Computed values

* Nb (Im-3m, #229), shear plane (112), shear direction [-1-11], remaining stresses zero: r2SCAN meta-GGA (remark: the structure may change to another form before the highest stress) length of the most stretched Nb–Nb bond at 14% shear strain 3.481 Å, length of the most stretched Nb–Nb bond at 17.5% shear strain 3.548 Å, length of the most stretched Nb–Nb bond at 21% shear strain 3.615 Å, length of the most stretched Nb–Nb bond at 22.8% shear strain 3.649 Å, length of the most stretched Nb–Nb bond at 24.5% shear strain 3.684 Å